formula, case, theory, remark, "adsorption energy, negative when adsorption is favourable [eV]"
SiCl4 adsorbed on a clean amorphous Al2O3 surface, "molecular adsorption, coverage 0.90 nm⁻²", ωB97M-V//r²SCAN+rVV10, "not checked against measurements; one small patch, and a learned potential made the glass; at best metastable, as a reacted form is lower in r2SCAN+rVV10", -0.71